DFT results

crystal  space group  case  theory  theoretical energy gap [eV]
Nb$_{2}$WSi$_{6}$  C222  lattice fixed to that of V$_{2}$WSi$_{6}$  HSE06 hybrid DFT  0.00
HfZrO4  Pmn21  +3% uniaxial strain along [100]  mBJ  4.57